Computed values

HISS run on LaPd3B in Pm-3m, No. 221, in the unit cell of YbPd3B finished: density of states within about 0.2 eV of the Fermi level = 0.647 states/eV per atom